| compound | method | result |
|---|---|---|
| P63/mmc NbSe2(0001) on P63/mmc PtSn(10-11), fit 2 | r2SCAN+rVV10 | work of separation 1.28 J m⁻²; d_min (film–substrate) 2.49 Å; contact potential difference Φ(NbSe2) − Φ(PtSn) 0.916 eV |
| Re(0001) on Ta-ended Ta2N(10−11) (ε-Fe2N structure) | r2SCAN+rVV10 | work of separation 5.14 J m⁻²; interfacial work of adhesion (bounded above by 2γ of the metal) 5.14 J m⁻²; contact angle 52.9 °; separation between the metal and substrate slabs 1.74 Å |
| La2BiO2(103) [I4/mmm] with an aluminum(110) [Fm-3m] overlayer, coincidence cell 4 | r2SCAN+rVV10 | work of separation 1.20 J m⁻²; d_min (film–substrate) 1.81 Å; contact potential difference Φ(Al) − Φ(La2BiO2) 0.566 eV |
| Fm-3m K2SiF6(111) on R-3c Al2O3(0001) | r2SCAN+rVV10 | work of separation 0.930 J m⁻²; d_min (film–substrate) 1.89 Å; dipole-induced potential shift at the interface -1.81 eV |